First-principles data

When P substituting for Te (next to 3 Sb) in GeSb2Te4 [R3m] (1 in 16) is calculated with r²SCAN, the theoretical widest band gap in the vicinity of the Fermi level is 0.254 eV and the theoretical highest occupied to lowest unoccupied eigenvalue gap is 0.000 eV.
When trigonal Ta$_{2}$Te$_{2}$SeS [P3m1] is calculated with PET-OMat-S (machine-learned potential) (remark: doubtful: it includes the strain energy of another functional's geometry), the enthalpy of formation is -0.58 eV/atom.
We ran GGA-PBE on monoclinic Li$_{2}$CS$_{2}$O [Cc] (remark: doubtful: it includes the strain energy of another functional's geometry) and found that its energy relative to the composition-weighted average of Li$_{2}$CO$_{3}$ and Li$_{2}$CS$_{3}$ in their C2/c forms is 46.45 meV atom⁻¹.
We ran r²SCAN on orthorhombic WGeSi(010) [Fmm2] (14.0 Å thick film) and found that its WF is 4.39 eV.
When trigonal LiGaS$_{2}$ [P$\bar{3}$m1] is calculated with HSE06@PBE, the theoretical minimum direct energy gap is 2.988 eV. In the lab, LiGaS2 (Pna21) shows a band gap of 4.15 eV.
We ran GGA-PBE on tetragonal CoNiSi$_{4}$(101) [P4/mmm] (9.3 Å thick film) and found that its avg. NN distance r$_{NN}$ is 2.315 angstrom, its film thickness t from the outermost nuclear positions is 7.709 angstrom and its separation of the closest pair of atoms is 2.289 angstrom.
When rhombohedral AlB$_{3}$Sb$_{3}$As [R3m] is calculated with HSE, the theoretical E$_{g}$ is 0.50 eV.
When a neutral S monovacancy (VS) in tetragonal ZnIn$_{2}$S$_{4}$ [I4$_{1}$/amd] (28-site supercell) is calculated with GGA-PBEsol, the average outward displacement of the defect's nearest neighbors is -0.048 angstrom and the largest displacement of a host atom is 1.179 angstrom.
We ran rVV10 on trigonal Ge$_{2}$Sb$_{2}$Te$_{5}$ and found that its unit-cell parameter a is 4.347 angstrom and its c is 17.36 angstrom. Experiment gives it a = 4.225 Å (trigonal).
We ran GGA-PBEsol on neutral antisite Ti on the vanadium sublattice (Ti$_\text{V}$) (site 1 of 2) in orthorhombic HfTiV$_{2}$O$_{8}$ [Cmm2] (24-site supercell) and found that its density of states N(E) averaged over approximately E$_{F}$ ± 0.4 eV is 0.331 states/eV per atom, its spin polarisation near the Fermi level is 88.45 %, its net spin magnetisation per cell is 2.998 μB and its largest atomic spin magnetic moment is 1.045 μB.
We ran r²SCAN on N substituting for O (next to 1 Hf and 2 Zr) in HfZr2TiO8 [C222] (4.17% N) and found that its net spin magnetisation per cell is 1 μB.
We ran GGA-PBE on Bi4Sb4Te3Se3 [Cm] and found that its energy relative to the composition-weighted average of Bi$_{8}$Te$_{3}$Se$_{3}$ and Sb$_{8}$Te$_{3}$Se$_{3}$ in their C2/m forms is 2.635 meV atom⁻¹.
We ran GGA-PBEsol on trigonal ordered CdS$_{0.75}$Se$_{0.25}$ [P3m1] and found that its theoretical widest band gap in the vicinity of the Fermi level is 0.729 eV and its theoretical highest occupied to lowest unoccupied eigenvalue gap is 0.729 eV.
We ran HSE on Sn replacing Ge (SnGe) in antifluorite Mg$_{2}$Ge (1/16 substitution) and found that its theoretical widest band gap in the vicinity of the Fermi level is 0.519 eV and its theoretical highest occupied to lowest unoccupied eigenvalue gap is 0.519 eV. In experiments on undoped Mg2Ge (CaF2 type, Fm-3m), the band gap is 0.57 eV (indirect, optical).
We ran r2SCAN+D3(BJ) on a neutral Sb monovacancy (VSb) (site 2 of 2) in monoclinic Sb$_{6}$Se$_{2}$Te$_{7}$ [C2/m] (30-atom simulation cell, with respect to the elemental phases) and found that its formation energy is 1.52 eV.
When Ga substituting for Sn in SnGeSe4 [I-4] (1 in 5) is calculated with GGA-PBEsol (remark: doubtful: it includes the strain energy of another functional's geometry), the substitution energy is -0.04 eV.
When CdZn2SSe2 [Cm] is calculated with Stillinger-Weber (force field), the Hill-averaged shear modulus G$_{H}$ is 33.41 GPa, the Young's modulus E in the Hill approximation is 86.48 GPa, the Poisson's ratio (Voigt–Reuss–Hill average) is 0.294, the polycrystalline longitudinal elastic wave velocity v$_{l}$ is 4.726 km/s, the polycrystalline transverse sound velocity is 2.551 km/s and the Debye temperature Θ$_{D}$ from the average sound velocity is 296.6 K.
We ran MACE-MPA-0 (machine-learned potential) on CsRb3Pt2Cl12 [P-4m2] and found that its polycrystalline transverse sound velocity is 1.300 km/s and its Debye temperature Θ$_{D}$ from the average sound velocity is 135.6 K.
When a neutral Ge monovacancy (VGe) in tetragonal PdNiGe [P4/nmm] (24-atom simulation cell, with respect to the elemental phases) is calculated with PET-OMat-S (machine-learned potential), the formation energy is 2.44 eV.
We ran GGA-PBE on YTaSe₆ [Pm] and found that its density of states N(E) averaged over approximately E$_{F}$ ± 0.4 eV is 0.274 states/eV per atom.
When rhombohedral MgZn$_{3}$Sn$_{2}$Si$_{2}$O$_{12}$ [R3] is calculated with GGA-PBEsol, the energy relative to the composition-weighted average of Zn$_{2}$SnSiO$_{6}$ and Mg$_{2}$SnSiO$_{6}$ in their R3 forms is -2.038 meV atom⁻¹.
We ran HSE06@PBE on rhombohedral PbZnS$_{2}$(11$\bar{2}$0) [R3m] (5.8 Å thick film) and found that its electron affinity (EA) is 3.40 eV.
We ran SCAN on alpha-BeO(11$\bar{2}$0) (5.4 Å thick film) and found that its electron affinity (EA) is 1.11 eV. As measured, BeO (P63mc) has an electron affinity of 1.5 eV.
When cubic NiCuSi(110) [F$\bar{4}$3m] (7.6 Å thick film) is calculated with revPBE, the surface energy σ is 1.33 J m-2.